Bi5Se8 (space group F-43m) / HSE06 (remark: doubtful: it includes the strain energy of another functional's geometry) / enthalpy of formation: -0.3 eV atom⁻¹
Ca$_{3}$LaTi$_{4}$O$_{12}$ (space group Pm), S$_{O}$ (site 4 of 8), 1 in 24 / r²SCAN / substitutional energy: 4.5 eV
Ba$_{2}$SnSiGe$_{2}$ (space group Pc) / HSE06 / DOS within ~0.4 eV of E$_{F}$: 0.105 states/eV per atom
YHOSe(100) slab (space group P2$_{1}$/m), 5.1 Å film / HSE06 / electron affinity (EA): 2.4 eV
Li$_{2}$Ba$_{2}$PSb(11$\bar{2}$0) slab (space group P$\bar{6}$m2), 4.7 Å film / HSE06 / computed energy band gap: 1.2 eV
Y$_{2}$NiF$_{8}$ (space group C2/m) / HSEsol / highest spin magnetic moment among all atomic sites: 1.788 Bohr magnetons
EuRu2As2, (101) film, about 8 Å thick, with Si for the outermost As / PBEsol / mean distance to the closest neighbouring atom: 2.493 Å / distance between the outermost atomic planes: 6.553 Å / first-neighbor distance from a substitutional site to the film's host atoms: 2.290 Å
NpSeO5, sheet / LDA+U / computed occupied-unoccupied gap: 2.785 eV
ZrTeS$_{4}$ (space group C2/m) / MS-B86bl / hole effective mass m$_{h}$* harmonically averaged over directions: 0.317 m₀
cubic perovskite strontium metasilicate, Ni$_{Si}$, 1 in 8 / LDA (remark: doubtful: the run may have ended in a false, metastable or unconverged electronic or spin state) / total spin moment per cell: 0.088 Bohr magnetons / highest spin magnetic moment among all atomic sites: 0.010 Bohr magnetons
Ge$_{2}$Si$_{2}$C (space group Cm), V$_{Ge}^{0}$ (next to 1 C), 50-atom cell / PBEsol / DOS within ~0.4 eV of E$_{F}$: 0.158 states/eV per atom
CuAuSn (space group F$\bar{4}$3m) / HSEsol / DOS within ~0.2 eV of E$_{F}$: 0.286 states/eV per atom / mean Fermi speed: 14.44 10⁵ m/s
Ga$_{3}$Al$_{2}$BAs$_{6}$ (space group P3m1), Si$_{Al}$ (site 1 of 2), 1 in 6 / PBEsol / substitutional energy: 1.5 eV
PtPdNi$_{2}$(11$\bar{2}$0) slab (space group R$\bar{3}$m), 4.0 Å film / PBEsol / mean distance to the closest neighbouring atom: 2.467 Å / slab thickness between the outermost nuclei: 2.646 Å / shortest interatomic distance d$_{min}$: 2.291 Å
CoAgCu$_{3}$ (space group I4mm), V$_{Cu}^{0}$ (next to 4 Ag, 4 Co and 4 Cu), 25-atom cell, from the pure elements / PBEsol / formation energy: 1.3 eV
titanium(II) telluride (TiTe) (space group Pnma), (001)-oriented surface, 10.0 Å film / r²SCAN+rVV10 (remark: doubtful: it includes the strain energy of another functional's geometry) / surface energy σ: 1.1 J m⁻²
Pd4Cu3In2 (space group C2/m), (001) surface, 15.9 Å film / OFR2 / workfunction: 4.4 eV
TaNb3Co2Si4 (space group C2) / PBEsol (remark: doubtful: it relaxed to a cell whose proportions differ from the given one's by over 8%) / DOS within ~0.4 eV of E$_{F}$: 0.605 states/eV per atom / VRH shear modulus G: 138.0 GPa / VRH-averaged elastic modulus E: 344.0 GPa / highest zone-center phonon frequency of the computed cell: 492.4 cm⁻¹ / formation energy referenced to the Immm phases of Nb$_{2}$CoSi$_{2}$ and Ta$_{2}$CoSi$_{2}$: -1.104 meV atom⁻¹ / Hill-averaged Poisson ratio: 0.246
In3GaAl2As2P4 (space group Cm) / r²SCAN+D3(BJ) (remark: doubtful: it includes the strain energy of another functional's geometry) / formation energy referenced to the Cm phases of In$_{3}$GaAl$_{2}$As$_{6}$ and In$_{3}$GaAl$_{2}$P$_{6}$: -0.136 meV atom⁻¹
ScBi$_{2}$SbTe$_{6}$ (space group Pm), two-dimensional (2D) nanosheet, 1 layer / HSE06+D3 (remark: doubtful) / electron affinity (EA): 4.3 eV
Pt$_{2}$GeSi$_{2}$(010) slab (space group P2$_{1}$/m), 5.4 Å film / TM (remark: doubtful: it includes the strain energy of another functional's geometry) / surface energy σ: 1.5 J m⁻²
In$_{2}$AsSb (space group P$\bar{4}$m2) / PBEsol / a: 4.458 Å / lattice constant c: 6.314 Å / mean distance to the closest neighbouring atom: 2.702 Å / mean bond length at the In site for 4-fold coordination: 2.733 Å
rocksalt scandium monosulphide (space group Fm$\bar{3}$m), Ta$_{Sc}$, 1 in 16 / LDA / DOS within ~0.4 eV of E$_{F}$: 0.586 states/eV per atom
Sr$_{2}$AlO$_{3}$H (space group I4mm) / r²SCAN / computed widest band gap in the vicinity of the Fermi level: 4.288 eV / computed occupied-unoccupied gap: 4.288 eV
Mg$_{2}$Cd$_{3}$Se$_{2}$Te$_{3}$(100) slab (space group Imm2), 8.9 Å film / HSE06 (remark: doubtful: the cells may differ in a second way, such as a distortion that only some of them made, so their differences needn't come from the stated change) / electron affinity (EA): 3.6 eV
Ti$_{2}$FeCoSb$_{2}$ (space group P$\bar{4}$m2), Fe$_{Sb}^{0}$, 24-atom cell, from the pure elements / PET-OMat-S (machine-learned potential) / formation energy: 2.9 eV
hcp elemental tin(0001) slab (space group P6$_{3}$/mmc), 16.0 Å film / PBEsol / surface energy σ: 0.5 J m⁻²; vs expt.: Sn (I41/amd): mean surface energy = 0.685 J/m² (at the melting point)
Sc$_{4}$Ge$_{2}$O(100) slab (space group I4/mmm), 10.3 Å film / LDA / DOS within ~0.2 eV of E$_{F}$: 0.999 states/eV per atom
MgFe$_{4}$Sn$_{6}$(100) slab (space group I$\bar{4}$2m), 9.8 Å film / SevenNet-0 (machine-learned potential) / surface energy σ: 1.1 J m⁻²
AlB2-type MgB2 (space group P6/mmm) / HSE06 / DOS within ~0.4 eV of E$_{F}$: 0.191 states/eV per atom
MgV$_{2}$O$_{4}$ (space group P3m1), Ti$_{V}$ (site 6 of 6), 1 in 12 / r²SCAN+rVV10 / substitutional energy: -1.7 eV
NaLiTa$_{2}$S$_{4}$ (space group P$\bar{3}$m1), Li$_{Na}^{0}$, 72-atom cell / DD-RSH-CAM / computed widest band gap in the vicinity of the Fermi level: 1.269 eV / computed occupied-unoccupied gap: 1.269 eV